Calculated properties

FeCrO3 (R-3), at 300 K / r2SCAN+U / lattice thermal conductivity: 17 W/(m K) / isotopically pure lattice thermal conductivity: 17 W/(m K) / lattice thermal conductivity in 100 nm grains: 9.3 W/(m K) / lattice thermal diffusivity: 5.4 mm²/s / isochoric heat capacity: 3.08 MJ/(m³ K) / heat capacity weighted anharmonic linewidth percent of frequency: 1.2
SrLiP (P6₃/mmc), at 300 kelvin / r2SCAN / lattice thermal conductivity: 3.6 W/(m K) / isotopically pure lattice thermal conductivity: 3.6 W/(m K) / lattice thermal conductivity in 100 nm grains: 2.5 W/(m K) / lattice thermal diffusivity: 2.1 mm²/s / isochoric heat capacity: 1.67 MJ/(m³ K) / heat capacity weighted anharmonic linewidth percent of frequency: 2.3
EuBi2O4Cl (P4/mmm), at 600 K / r2SCAN / lattice thermal conductivity: 3.4 W/(m K) / isotopically pure lattice thermal conductivity: 3.4 W/(m K) / lattice thermal conductivity in 100 nm grains: 3.0 W/(m K) / lattice thermal diffusivity: 1.5 mm²/s / isochoric heat capacity: 2.33 MJ/(m³ K) / heat capacity weighted anharmonic linewidth percent of frequency: 6.1
Ba3Te2O9 (P63/mmc), at 300 K / r2SCAN / lattice thermal conductivity: 2.1 W/(m K) / isotopically pure lattice thermal conductivity: 2.1 W/(m K) / lattice thermal conductivity in 100 nm grains: 1.7 W/(m K) / lattice thermal diffusivity: 0.98 mm²/s / isochoric heat capacity: 2.14 MJ/(m³ K) / heat capacity weighted anharmonic linewidth percent of frequency: 2.7
Mg3Al2N4 (C2/c), at 300 K / r2SCAN / lattice thermal conductivity: 9.2 W/(m K) / isotopically pure lattice thermal conductivity: 9.3 W/(m K) / lattice thermal conductivity in 100 nm grains: 6.2 W/(m K) / lattice thermal diffusivity: 3.5 mm²/s / isochoric heat capacity: 2.67 MJ/(m³ K) / heat capacity weighted anharmonic linewidth percent of frequency: 1.9
Mg3ZnO4 (R-3m), at 300 K / r2SCAN / lattice thermal conductivity: 13 W/(m K) / isotopically pure lattice thermal conductivity: 14 W/(m K) / lattice thermal conductivity in 100 nm grains: 9.6 W/(m K) / lattice thermal diffusivity: 3.9 mm²/s / isochoric heat capacity: 3.38 MJ/(m³ K) / heat capacity weighted anharmonic linewidth percent of frequency: 1.6
AlFeTb₃S₇ (P6₃), at 300 kelvin / r2SCAN / lattice thermal conductivity: 0.70 W/(m K) / isotopically pure lattice thermal conductivity: 0.70 W/(m K) / lattice thermal conductivity in 100 nm grains: 0.61 W/(m K) / lattice thermal diffusivity: 0.38 mm²/s / isochoric heat capacity: 1.83 MJ/(m³ K) / heat capacity weighted anharmonic linewidth percent of frequency: 7.2
PtGeSeS₂ (C2/m), at 600 kelvin / r2SCAN+rVV10 / lattice thermal conductivity (a): 0.92 W/(m K) / lattice thermal conductivity (b): 20 W/(m K) / lattice thermal conductivity (c): 0.80 W/(m K)